Simulation summary

When a B interstitial (Bᵢ) in monoclinic hafnium oxide (charge -2, spin 1/2, about C1 symmetry, nucleus: Hf with 7 O at 2.12 to 2.34 Å and 1 B at 2.26 Å, 2.26 Å from the atom with the most spin) is calculated with hybrid DFT (HSE06) (remark: this charge is never the stable one), the ∫(ρ↑ − ρ↓) dV over the atom's Voronoi cell is 0.036 electrons, the l = 1 component of the spin population in the atom's PAW sphere is 0.001 electrons and the d-projected spin magnetization within the atom's PAW sphere is 0.023 electrons.